Computed values

* dissociation of adsorbed HCHO into adsorbed HCO and H on the Co/Si-terminated CoSi2(110) surface: harmonic transition-state theory on rev-vdW-DF2 (remark: this method missed its lab check on barriers) log10 k_f(200 °C) in s⁻¹ 5.3, log10 k_f(300 °C) in s⁻¹ 6.7, log10 k_f(400 °C) in s⁻¹ 7.7, log10 of the reverse rate constant in s⁻¹ at 300 °C, per site at unit coverages 11.2, reactive sticking coefficient at 300 °C (log10) 0.0
* the reaction Zn(acac)* → Zn* + acac* on Ru(0001), acac: acetylacetonate: harmonic transition-state theory on optB88-vdW//rev-vdW-DF2 (remark: the same calculation in rev-vdW-DF2 missed its lab check on barriers; the saddle has no imaginary mode on a rigid slab) log10 k_f(200 °C) in s⁻¹ 12.0, log10 k_f(300 °C) in s⁻¹ 12.1, log10 k_f(400 °C) in s⁻¹ 12.2, log10 of the reverse rate constant in s⁻¹ at 300 °C, per site at unit coverages 9.5